| Formula | Case | Functional | Remark | Result |
|---|---|---|---|---|
| low-density a-InGaZnO4 (ρ = 5.53 g/cm³) | In atom (bonded to 5 O; 3.92 Å from the defect) at an O vacancy holding one H (charge -1; as H on metal; the missing O was bonded to 1 Ga and 2 Zn; nearest metals Ga at 1.8 Å, Zn at 2.1 Å, Zn at 2.6 Å, In at 2.9 Å and Ga at 3.1 Å) | LAK on r²SCAN geometries | such values missed their lab check, which had only other elements; a learned potential made the glass; the structure isn't a minimum in HSE06; it may ionize in a larger cell; metals trap two of the electrons, and in HSE06 such forms are almost never as stable as charge +1; includes a lasting rearrangement of the glass | QCC C_Q for In-115 157 MHz |
| amorphous 2:1:1 indium-gallium-zinc oxide | In atom (bonded to 5 O; to 6 O without the defect; 2.42 Å from the defect) at an O vacancy (charge +2; the missing O was bonded to 3 In and 1 Zn; nearest metals In at 2.2 Å, In at 2.2 Å, In at 2.4 Å, Zn at 2.9 Å and In at 3.6 Å) | HSE06 on r²SCAN geometries | such values missed their lab check, which had only other elements; a learned potential made the glass; includes a lasting rearrangement of the glass | QCC C_Q for In-115 340 MHz |
| amorphous 4:1:1 indium-gallium-zinc oxide | In atom (neighbours O at 2.06, 2.14, 2.14, 2.25 and 2.27 Å; H at 1.95 Å; nearest metal In at 3.20 Å; 1.95 Å from the defect) at an O vacancy holding two H (charge 0; as two H on metals; the missing O was bonded to 3 In and 1 Zn; nearest metals In at 2.1 Å, In at 2.1 Å, In at 2.1 Å, In at 3.3 Å and In at 3.8 Å) | r²SCAN | such values missed their lab check, which had only other elements; a learned potential made the glass; includes a lasting rearrangement of the glass | QCC C_Q for In-115 75 MHz; quadrupole asymmetry parameter η 0.71 |
| amorphous 3:1:1 indium-gallium-zinc oxide | In atom (bonded to 6 O; 2.71 Å from the defect) at interstitial H (charge +1; as a hydroxyl; nearest metals In at 2.6 Å, In at 2.7 Å, In at 2.8 Å, Ga at 2.8 Å and In at 3.0 Å) | HSE06 on r²SCAN geometries | such values missed their lab check, which had only other elements; a learned potential made the glass | QCC C_Q for In-115 -90 MHz |
| amorphous In2O3 | In atom (bonded to 6 O; 3.95 Å from the defect) at an O vacancy (charge 0; the missing O was bonded to 3 In; nearest metals In at 1.9 Å, In at 2.4 Å, In at 3.1 Å, In at 3.7 Å and In at 3.8 Å) | LAK on r²SCAN geometries | such values missed their lab check, which had only other elements; a learned potential made the glass; the structure isn't a minimum in HSE06; it may ionize in a larger cell; includes a lasting rearrangement of the glass | QCC C_Q for In-115 -319 MHz |
| amorphous oxide of In and Ga in the atomic ratio 1:1 | In atom (bonded to 5 O and 1 H; to 6 O without the defect; 2.08 Å from the defect) at an O vacancy holding one H (charge -1; as H on metal; the missing O was bonded to 1 In and 2 Ga; nearest metals Ga at 1.9 Å, Ga at 2.1 Å, In at 2.2 Å, In at 3.5 Å and Ga at 3.7 Å) | HSE06 on r²SCAN geometries | such values missed their lab check, which had only other elements; a learned potential made the glass; metals trap two of the electrons, and in HSE06 such forms are almost never as stable as charge +1 | QCC C_Q for In-115 310 MHz |
| amorphous In-Zn oxide (In:Zn = 1:3) | In atom (bonded to 6 O; 3.66 Å from the defect) at interstitial H (charge -1; as H on metal; nearest metals Zn at 1.7 Å, Zn at 1.7 Å, Zn at 2.9 Å, In at 2.9 Å and Zn at 3.1 Å) | LAK on r²SCAN geometries | such values missed their lab check, which had only other elements; a learned potential made the glass; usually not the lowest form at this charge | QCC C_Q for In-115 105 MHz |
| amorphous 3:2:1 indium-gallium-zinc oxide | In atom (bonded to 6 O; 3.69 Å from the defect) at an O vacancy holding two H (charge +2; as one H on metal and a hydroxyl; the missing O was bonded to 2 In and 1 Zn; nearest metals In at 1.9 Å, Zn at 2.3 Å, In at 2.6 Å, Ga at 2.9 Å and Ga at 3.3 Å) | LAK on r²SCAN geometries | such values missed their lab check, which had only other elements; a learned potential made the glass | QCC C_Q for In-115 -154 MHz |